## Al2RhLi (Fm-3m)
r²SCAN results
stiffness matrix element C44: 106.8 GPa
Poisson's ratio (Hill): 0.283
longitudinal wave velocity of the polycrystalline aggregate: 6.564 km/s
polycrystalline transverse sound velocity: 3.610 km/s
θD from elastic constants: 503.7 K